First-principles data

At the r2SCAN meta-GGA level, silver substituting for silicon in low quartz (silica) (lowest-energy structure taken separately for each charge) (remark: depends on the cell's size; not checked against measurements) shows a defect relaxation volume in charge state -1 at E_F = E_VBM of 27.5 Å^3, a relaxation volume for q = -1, E_F at the CBM of 12.5 Å^3, a biaxial strain coefficient of the formation energy ((001) plane, tensile strain positive) in charge state -1, Fermi energy at the valence-band maximum of -87 meV/%, a strain derivative of the defect formation energy for uniaxial stress along [100] (tensile strain positive), charge state -1, E_F at the VBM, minimum over defect orientations of -40 meV/% and a max. dE_f/dε over orientations (uniaxial stress ∥ [100], tensile ε > 0, q = -1, E_F = E_VBM) of -29 meV/%.
According to HSE06 hybrid DFT, In_Al defect near the interface between amorphous Al2O3 and the amorphous InGaZn4O7 beneath it (z = 0.9 Å into a-Al2O3 (z = 0 at interface 1), bonding neighbors: 4 O) (remark: one site in one model; this method missed its lab check) has a 17O isotropic hyperfine interaction at the main spin-bearing atom, charge state +1 of -45.9 MHz.
According to rev-vdW-DF2, an ordered monolayer of the thiol C10H5F17S (R-SH → RS* + ½ H2, R = 1H,1H,2H,2H-perfluorodecyl) on pristine Au(111) (1-molecule cell, 2.75 molecules/nm²) (remark: without the metal adatoms that real thiolates bind; without the herringbone reconstruction) has a no. of gauche bonds in tails of 0 per cell, an average number of molecule–surface bonds of 2 per molecule and a mean d(S_mol–Au_surf) of 2.47 angstrom.
At the RPBE//r2SCAN+rVV10 level, the removal of one surface atom as GeI2(g) on Ge(111) with top-site H termination (one H per top Ge atom) and 2.4 I per nm² substituted for H (in-plane supercell area: 1.25 nm2) (remark: not checked against measurements; an upper bound) shows an E_rem, lowest value among the sites found, any ligands sourced from the surface of 3.47 eV.
According to ωB97M-V//ωB97X-D3(BJ), gaseous GaMe(OH2) (name: aqua(methyl)gallium) has a GS spin multiplicity of 1.
According to r2SCAN+rVV10//rev-vdW-DF2, adsorbed HI + adsorbed O → adsorbed OH + adsorbed I over Mo(110) (remark: the same calculation in rev-vdW-DF2 missed its lab check) has an activation energy relative to the separately adsorbed reactants of 0.10 eV.
At the r2SCAN with semicore states level, an In atom (bonded to 6 O at 2.08 to 2.47 Å) in amorphous InGaZnO_x (In/Ga/Zn molar ratio 5/1/3) (non-defective cell, melt-quench realization 1) (remark: such values missed their lab check, which had only other elements; a learned potential made the glass) shows a ¹¹⁵In quadrupole coupling C_Q (eQV_zz/h) of 235 MHz.
At the PBEsol on r2SCAN geometries level, vacancy-mediated gold diffusion in ditantalum nitride in P-31m, No. 162 (Ta-site substitutional–vacancy pair, vacancy also on the Ta site) (remark: the same calculation in r2SCAN missed its lab check) shows an activation energy of diffusion at a fixed vacancy concentration of 3.42 eV.
At the B2GP-PLYP-D3(BJ)//ωB97X-D3(BJ) level, the gas-phase electron-impact dissociative ionization e + CF3CN → CF3⁺ + CN + 2e (parent molecule: trifluoroacetonitrile) (remark: this method's mean absolute error is over its lab check's limit) shows a thermochemical threshold at 0 K of 13.99 eV.
At the optB88-vdW//r2SCAN+rVV10 level, the reaction O-[C3H7Cl2Si]* + HfCp(NMe2)3 → O-Hf(C5H5)(NMe2)2* + [C3H7Cl2Si]NMe2* (HfCp(NMe2)3 = (cyclopentadienyl)tris(dimethylamido)hafnium) at a full inhibitor layer of trichloro(propyl)silane (bound by Si(nPr)Cl3 + H* → SiC3H7Cl2* + HCl; 2.5 per nm²), less one molecule per cell, on amorphous HfO2 surface with an OH density of 6.7 nm⁻² (1.19 nm² periodic slab model) (remark: not checked against measurements; one patch of a glass that a learned potential made) shows a ΔE_TS (vs. separated reactants) of 0.83 eV and a barrier height measured from the adsorbed state of 2.25 eV.
According to r2SCAN meta-GGA, Ni impurity at the (11-22) symmetric tilt boundary with [1-100] tilt axis in hexagonal close-packed Ru (solute at the most compressed Ru site of the GB, 1 atom per 0.95 nm²) (remark: this method missed its lab check) has a solute binding energy relative to a substitutional site in bulk Ru, negative if bound of -0.13 eV.
According to r2SCAN meta-GGA, an O atom (bonded to 2 In and 2 Ga; 2.67 Å from the defect) at an O vacancy holding one H (charge -1; as H on metal; the missing O was bonded to 1 In, 1 Ga and 1 Zn; nearest metals In at 1.9 Å, Ga at 2.1 Å, Zn at 2.1 Å, Ga at 2.8 Å and Ga at 3.2 Å) in InGaZnO4 in the amorphous phase (remark: not checked against measurements; a learned potential made the glass; it may ionize in a larger cell; metals trap two of the electrons, and in HSE06 such forms are almost never as stable as charge +1; without the cell's charged background, about 0.2 eV higher per unit of positive charge; with the core hole its sign may differ) has an initial-state ΔBE(O 1s) vs. the O mean in the defect-free film of 0.60 eV and an O 1s BE shift (initial state only, same atom, defective minus pristine) of 0.10 eV.
According to rev-vdW-DF2, CHCHC adsorbed on Al/Sc-terminated Al3Sc(111) has a nearest-neighbour C_ads–Al_surf distance of 1.98 angstrom, a nearest-neighbour C_ads–Sc_surf distance of 2.25 angstrom, a maximum C-C bond length within the adsorbate of 1.42 angstrom and a C–H bond distance in the adsorbate of 1.10 angstrom.
According to rev-vdW-DF2 on r2SCAN+rVV10 geometries, single Cr atom on free-standing ML 1T-PtSe2 with a top-bottom Se vacancy pair at the shortest possible separation (remark: the same calculation in r2SCAN+rVV10 missed its lab check; a lower state that displaces an atom of the sheet isn't counted) has a depth of the deepest binding site below the free-atom energy (positive if bound) of 3.56 eV and a ΔE_min (ref. adatom on pristine sheet) of -1.92 eV.
At the r2SCAN+rVV10 level, the etch step *Si + *NH2 + HF(g) → *Si-F + NH3(g) (HF turning NH2 into NH3; once the site has reacted with 2 HF) on bare β-Si3N4(0001) (1.50 nm² cell) (remark: the surface is metastable, as it has a lower form) shows a calculated gap between the highest occupied and lowest unoccupied levels of the thin slab before reaction, including surface states of 2.55 eV.
At the rev-vdW-DF2 on r2SCAN+rVV10 geometries level, single In atom on free-standing ML 1T-TiS2 with a top-bottom S vacancy pair at the shortest possible separation (remark: the same calculation in r2SCAN+rVV10 missed its lab check; includes a lasting relaxation of the sheet; the empty opening is metastable; a site away from the opening is lower) shows a depth of the deepest binding site below the free-atom energy (positive if bound) of 2.94 eV and a ΔE_min (ref. adatom on pristine sheet) of -0.04 eV.
At the ωB97X-D3(BJ) level, the transition state of the gas-phase ligand exchange WH2Cp2 + AlH3 → WH3Cp + AlH2Cp (2-step triplet route, step 1) shows a summed atomic spin populations Σρ_spin of the reactant 1 fragment of 1.94.
According to r2SCAN+rVV10, the reaction Si-C + H2S → Si-SH + H-C of one molecule with one Si-C bond in hydrogenated amorphous silicon carbonitride (SiCN:H) with 39% H (modelled as Si36N22C28H54) (at one 1.9 Å bond picked as typical, with the attacked Si bonded to 1 N and 3 C, and the leaving C to 1 H and 3 Si at angles of 104°, 110° and 121° to the bond, at the transition state) (remark: the glass is a bond-switching model) has a wavenumber of the imaginary mode with the remaining glass immobilised of 363 cm^-1, a leaving-group distance d(Si–C_lg) at the attacked Si of 2.30 angstrom, a Si–S_mol distance at the attacked Si of 2.40 angstrom, a distance between the S of the molecule and the transferred H of 1.90 angstrom and a distance between the leaving C and the transferred H of 1.21 angstrom.
At the r2SCAN+rVV10 level, the etch step *ReF5 + *F → ReF6(g) (the Re is an adatom, and takes F from the terrace) on Re(0001) with 8.6 F/nm² on the terrace (in-plane supercell area: 1.05 nm2) (remark: not checked against measurements; the open-shell product is less sure) shows a largest cumulative energy rise from any state to a later one on the reaction and desorption pathway of 3.41 eV.
According to r2SCAN-D4/SMD//B3LYP-D4 with 12 explicit outer waters, [Cu(HSO4)(H2O)5]⁺(aq) = [Cu(SO4)(H2O)5](aq) + H⁺(aq) (ligand, in any protonation state: sulfate) (remark: the same calculation in ωB97M-V/SMD missed its lab check; the method's mean absolute error on like measurements is 2.6 log units) has a −log K_a at 25 °C of -3.2.
At the HSE06+rVV10 on r2SCAN+rVV10 geometries level, single Ir atom on unsupported graphene with one V_C point defect (remark: the same calculation in r2SCAN+rVV10 missed its lab check) shows a depth of the deepest binding site below the free-atom energy (positive if bound) of 9.36 eV, an energy of the transition state for crossing the sheet, with the free atom as zero of -5.65 eV, a ΔE_min (ref. adatom on pristine sheet) of -8.18 eV and a ΔE_TS for passing through the sheet (ref. adatom on pristine sheet) of -4.47 eV.
At the r2SCAN-D4/SMD//B3LYP-D4 level, aqueous-phase Ga–O bond scission by HF + H3O⁺ in the Ga2O3 model cluster Ga(OH)F(H2O)-OGa(OH)2(H2O) (explicit solvation by 3 further H2O, 1 mol/L etchant with its constituents already together, a pathway other than the lowest identified, initiated by coordination of the new group to the metal) (remark: this method missed its lab check; the metal has fewer neighbors than in many solids, so may react far more easily than its film; the metal may hold too few waters; ωB97M-V's barriers on metals are below measured ones; forms with a further bridge, which can be much lower, were left out) shows a Δ‡G at 25 °C (greatest increase from the reactants or any preceding local minimum) of 43.2 kJ mol⁻¹.
According to HSE06 hybrid DFT, cobalt substituting for silicon in 4H-silicon carbide in P63mc, No. 186 (Si(h) site, total magnetization 1 μ_B (q = 0) and 2 μ_B (q = -1), metastable structure at q = -1) has a (0/1-) thermodynamic transition level above the valence band edge of 1.28 eV and a (0/1-) thermodynamic transition level below the conduction band edge of 1.86 eV.
At the ωB97M-V/SMD//B3LYP-D4 level, Si–O bond cleavage by HF in the low-k organosilicate cluster model Si(CH3)3-OSiH3 in aqueous solution (3 additional explicit H₂O, etchant at 1 mol L⁻¹, associative reaction path) (remark: this method missed its lab check; the change with temperature is unreliable) shows a Δ‡G at 80 °C (greatest increase from the reactants or any preceding local minimum) of 116.8 kJ mol⁻¹ and a base-10 logarithm of the per-bond Eyring rate in s⁻¹ at 80 °C and an etchant concentration of 1 mol L⁻¹ of -4.4.
According to optB88-vdW on rev-vdW-DF2 geometries, an ordered monolayer of the amine C18H39N (R-NH2 → RNH2*, R = octadecyl) on bare Cu(111) (4.55 molecules per nm², 1 per cell) (remark: this kind of calculation missed its lab check; such changes were mostly too negative; noisy by about 0.05 eV) has a WF shift vs. uncoated substrate of -2.65 eV.
At the HSE06 on r2SCAN geometries level, a Zn atom (neighbours O at 1.92, 1.94 and 1.96 Å; H at 1.63 Å; nearest metal Zn at 2.85 Å; 1.63 Å from the defect) at interstitial H (charge 0; as H on metal; nearest metals Zn at 1.6 Å, Zn at 1.7 Å, Zn at 2.8 Å, In at 2.9 Å and Zn at 3.4 Å) in amorphous In-Zn oxide (In:Zn = 1:3) (remark: a learned potential made the glass; the structure isn't a minimum in HSE06; this form is never the stable one in HSE06) shows an atomic s spin population ρ_s in the PAW sphere of -0.020 electrons, a p-orbital spin population in the atom's PAW sphere of -0.014 electrons and a net spin of d character in the atom's projector augmented-wave sphere of 0.120 electrons.
According to PBEsol on rescaled r2SCAN geometries, the bound He–vacancy pair, with the vacancy on the Al site, in copper dialuminide in I4/mcm, No. 140 (remark: not checked against measurements) has a log₁₀(N_vac/N_host) for a trapped He fraction of 0.5 at T = 100 °C of -19.7, a log₁₀(N_vac/N_host) for a trapped He fraction of 0.5 at T = 400 °C of -11.2 and a log₁₀(N_vac/N_host) for a trapped He fraction of 0.5 at T = 800 °C of -7.2.
At the detailed balance with unit sticking on rev-vdW-DF2 level, the CH3C(CH3)O adsorbate on the Si/Ti-terminated Ti5Si3(0001) facet (remark: this method missed its lab check on binding energies; the program warned about an electronic state) shows a log10(k_d/s⁻¹) for desorption at 200 °C of -10.3, a log10(k_d/s⁻¹) for desorption at 300 °C of -5.3 and a log10(k_d/s⁻¹) for desorption at 400 °C of -1.9.
According to HSE06 hybrid DFT, Si on Al's site next to a vacancy of O in α-Al2O3 in R-3c (charge -2, spin 1/2, about C1 symmetry) has a net spin magnetization summed over all Al sites of 0.11 electrons, a net spin magnetization summed over all O sites of 0.30 electrons and a net spin magnetization summed over all Si sites of 0.58 electrons.
According to HISS, an interstitial O2 molecule in amorphous In-Ga-Zn oxide (In:Ga:Zn = 3:1:2) (vs. gas-phase O2, Fermi level set to the CB edge, site by a void, relaxed structure for q = 0: triplet O2, zero metal coordination on each O) (remark: a learned potential made the glass; not checked against measurements, and a related check on crystals missed; without dispersion; one site in one model; includes a lasting rearrangement of the glass) has a formation energy in charge state -1 of -0.13 eV and a formation energy in charge state -2 of -0.81 eV.
At the r2SCAN-D4//PBE0-D3(BJ) level, the gas-phase reaction SnF2(OH)2 → SnF2(OH) + OH (remark: not checked against measurements) shows a bond dissociation enthalpy, ΔH_298 of 344.8 kJ mol⁻¹.
According to HSE06 hybrid DFT, As on Mg's site in rutile MgF2 in P42/mnm has a ZPL (h⁺ capture at q = 0) of 6.15 eV, an E_rel (h⁺ capture at q = 0) of 2.43 eV, a mean phonon energy of the q → q + 1 hole-capture transition with q = 0 of 46 meV, a Huang–Rhys factor (lower bound) for hole capture in the 0 charge state of 53.0, a classical nonradiative hole-trapping barrier (defect charge 0 before capture) of 1.42 eV and a free-to-bound emission peak (radiative hole capture, initial q = 0) of 3.72 eV.